Computed values

r2SCAN meta-GGA run on Hf2VCN2 in P3m1 finished: c-axis resistivity scaling figure of merit (ρ_0λ) = 33.80 10⁻¹⁶ Ω m²
optB88-vdW run on rock-salt titanium(IV) carbide, +0.8% biaxial strain parallel to (001) finished: c-axis resistivity scaling figure of merit (ρ_0λ) = 24.93 10⁻¹⁶ Ω m²